First-principles data

harmonic transition-state theory on optB88-vdW//rev-vdW-DF2 predicts that the surface reaction Rh(cyclo[CH2CH2CHCHCH2CHCHCH])_ads → Rh_ads + cyclo[CH2CH2CHCHCH2CHCHCH]_ads on Rh(211) (remark: the same calculation in rev-vdW-DF2 missed its lab check on barriers; the barrier may be too low, as DFT didn't follow the whole path; DFT didn't follow the whole path) has a lg(k_fwd/s⁻¹) at 200 °C of 4.8, a lg(k_fwd/s⁻¹) at 300 °C of 6.3, a lg(k_fwd/s⁻¹) at 400 °C of 7.3 and a log10 of the reverse rate coefficient in s⁻¹ per surface site at 300 °C, for unit coverages of the reacting species of 5.7.